First-principles data

[optB88-vdW] TiNbRu₃Al (space group Amm2, #38): formation energy = -0.65 eV/atom
[rVV10] gray arsenic (space group R3̄m, #166), -2% uniaxial strain along [11-20]: lowest optical phonon at the zone centre (negative if imaginary) = 182.8 cm⁻¹